1. ordered BaGaTa0.5Nb0.5O5 (P-1): r²SCAN+D3(BJ) (remark: doubtful: it includes the strain energy of another functional's geometry) energy of mixing from BaGaTaO5 and BaGaNbO5 in the C2/c structure -2.060 meV/atom